Simulation summary

MnP-type PtSi, uniaxial strain ε = -1% along [100] | PET-OMAD-S (machine-learned potential) | energy relative to the unstrained cell: 0.637 meV/atom | uniaxial stress, positive in tension: -1.389 GPa
ruthenium cobalt nickel silicide RuCo2NiSi8 in R3m, uniaxial strain ε = -4.5% along [11-20] | SevenNet-0 (machine-learned potential) | energy relative to the unstrained cell: 2.025 meV/atom | uniaxial stress, positive in tension: -0.944 GPa
GaAlAsBi in I2_12_12_1, (001) biaxial strain, ε = +1% | LDA | energy relative to the unstrained cell: 1.393 meV/atom | mean in-plane stress, positive in tension: 0.842 GPa
TlSe-type InTlS2, [001], [100] shear strain component = +4.5% | PET-OMAD-S (machine-learned potential) | energy relative to the unstrained cell: 1.521 meV/atom | shear stress: 0.416 GPa
C15 ZrV2 in Fd-3m, -3.6% biaxial strain in the (001) plane | PET-OMAD-S (machine-learned potential) | energy relative to the unstrained cell: 7.514 meV/atom | mean in-plane stress, positive in tension: -3.775 GPa
B20 CoSi in P213, +4.5% shear strain between [001] and [110] | GFN1-xTB (tight binding) | energy relative to the unstrained cell: 4.795 meV/atom | shear stress: 2.912 GPa
rhombohedral perovskite NbKO3, uniaxial strain ε = -1.6% along [11-20] | PBE | energy relative to the unstrained cell: 1.038 meV/atom | uniaxial stress, positive in tension: -1.683 GPa
Mn3NiN in P-4m2, +1.2% biaxial strain in the (001) plane | SevenNet-l3i5 (machine-learned potential) (remark: doubtful) | energy relative to the unstrained cell: 1.717 meV/atom | mean in-plane stress, positive in tension: 2.113 GPa
zirconium tantalum nitride ZrTa2N3 in C2/m, [001] axis strained by +1.5%, remaining dimensions unchanged | PET-OMat-S (machine-learned potential) | energy relative to the unstrained cell: 3.161 meV/atom | uniaxial stress, positive in tension: 5.877 GPa
BiCdS2Cl in Pnma, (100) plane strained biaxially by -3%, remaining dimensions unchanged | PET-OMat-S (machine-learned potential) | energy relative to the unstrained cell: 11.90 meV/atom | mean in-plane stress, positive in tension: -2.865 GPa
AlB2N3 in Cm, uniaxial strain ε = +1% along [001] | PBE | energy relative to the unstrained cell: 0.491 meV/atom | uniaxial stress, positive in tension: 1.859 GPa
IrLiCs2C6N6 in Fm-3m, (001) biaxial strain, ε = +3.6% | MACE-MPA-0 (machine-learned potential) | energy relative to the unstrained cell: 8.271 meV/atom | mean in-plane stress, positive in tension: 1.489 GPa
ordered Mg0.25Zn0.75O in I-42m, (001) biaxial strain, ε = +2.4% | rigid-ion Morse (force field) | energy relative to the unstrained cell: 2.634 meV/atom | mean in-plane stress, positive in tension: 1.386 GPa
lead titanium oxide PbTiO3 in Amm2, (100) biaxial strain, ε = -2% | PBE | energy relative to the unstrained cell: 3.966 meV/atom | mean in-plane stress, positive in tension: -2.550 GPa
ordered Ba0.5Sr0.5Hf0.5Ti0.5O3 in Pmmm, uniaxial strain ε = +1.5% along [001] | PBEsol | energy relative to the unstrained cell: 2.567 meV/atom | uniaxial stress, positive in tension: 4.185 GPa
hexagonal BaTiS3 in P63/mmc, +1% uniaxial strain along [1-100] | PBE | energy relative to the unstrained cell: 0.382 meV/atom | uniaxial stress, positive in tension: 0.622 GPa
PbSi3C4 in P3m1, uniaxial strain ε = +0.75% along [11-20] | PBE | energy relative to the unstrained cell: 0.712 meV/atom | uniaxial stress, positive in tension: 2.458 GPa
gold zinc tin telluride Au2ZnSnTe4 in I-42m, [110], [001] shear strain component = +1.12% | PBEsol+D3 (remark: doubtful: it includes the strain energy of another functional's geometry) | energy relative to the unstrained cell: 0.195 meV/atom
Ag3PS4 in Pmn2_1, (001) biaxial strain, ε = +3.6% | SevenNet-0 (machine-learned potential) | energy relative to the unstrained cell: 10.18 meV/atom | mean in-plane stress, positive in tension: 1.851 GPa
Cd4ZnSe5 in I-4m2, +1.6% uniaxial strain along [001], other dimensions held | Stillinger-Weber (force field) | energy relative to the unstrained cell: 1.834 meV/atom | uniaxial stress, positive in tension: 1.373 GPa
magnesium aluminum oxide Mg3Al2O6 in R3m, (0001) biaxial strain, ε = +0.8% | PBEsol | energy relative to the unstrained cell: 1.320 meV/atom | mean in-plane stress, positive in tension: 2.620 GPa
double perovskite MoCoBa2O6, (001) biaxial strain, ε = +1% | SevenNet-l3i5 (machine-learned potential) | energy relative to the unstrained cell: -0.229 meV/atom | mean in-plane stress, positive in tension: 0.214 GPa
Au-Ag compound Au3Ag5 in Pm, uniaxial strain ε = -1% along [100] | SevenNet-l3i5 (machine-learned potential) | energy relative to the unstrained cell: 0.349 meV/atom | uniaxial stress, positive in tension: -0.618 GPa
beta-TiLi2O3, (100) plane strained biaxially by +2%, remaining dimensions unchanged | PET-MAD-S 1.6 (machine-learned potential) | energy relative to the unstrained cell: 5.445 meV/atom | mean in-plane stress, positive in tension: 4.716 GPa
ordered Rb0.5K0.5Cl in P4/mmm, uniaxial strain ε = +1% along [100] | r2SCAN | energy relative to the unstrained cell: 0.187 meV/atom | uniaxial stress, positive in tension: 0.176 GPa
Ge9Si5 in R3m, (0001) biaxial strain, ε = +0.8% | GFN1-xTB (tight binding) | energy relative to the unstrained cell: 1.384 meV/atom | mean in-plane stress, positive in tension: 1.164 GPa
ordered InP0.4As0.6 in Imm2, (010) biaxial strain, ε = -0.75% | GFN1-xTB (tight binding) | energy relative to the unstrained cell: 0.823 meV/atom | mean in-plane stress, positive in tension: -0.636 GPa
HfSnSe2Te2, sheet, -1.5% biaxial strain in its plane | PET-MAD-S 1.6 (machine-learned potential) | energy relative to the unstrained cell: 3.860 meV/atom | mean in-plane stress, positive in tension: -0.946 N/m
ordered NbW0.5Mo0.5S4 in Pmm2, uniaxial strain ε = +1% along [100] | PBE+D3(BJ) | energy relative to the unstrained cell: 1.045 meV/atom | uniaxial stress, positive in tension: 1.901 GPa
ordered Hf0.5Ti0.5MoC2 in C2/m, uniaxial strain ε = -2% along [010] | PET-MAD-S 1.6 (machine-learned potential) | energy relative to the unstrained cell: 4.929 meV/atom | uniaxial stress, positive in tension: -7.219 GPa
hafnium niobium oxide HfNbO4 in P-4m2, (001) biaxial strain, ε = -2% | PET-MAD-S 1.6 (machine-learned potential) | energy relative to the unstrained cell: 16.09 meV/atom | mean in-plane stress, positive in tension: -12.29 GPa
BO2N, free-standing 2D crystal, uniaxial ΔL/L0 = -1% along the in-plane direction orthogonal to a shortest lattice vector | LDA | energy relative to the unstrained cell: 0.877 meV/atom | uniaxial stress, positive in tension: -1.554 N/m